With MS2, we obtain for Cu2ZnSnSe2S2 [P1] (remark: doubtful: it includes the strain energy of another functional's geometry) an energy of mixing from Cu2ZnSnS4 and Cu2ZnSnSe4 in the I-4 structure of 3.448 meV/atom.
With PBEsol, we obtain for Cu2ZnSnSe3S [P1] an energy of mixing from Cu2ZnSnS4 and Cu2ZnSnSe4 in the I-4 structure of 2.274 meV/atom.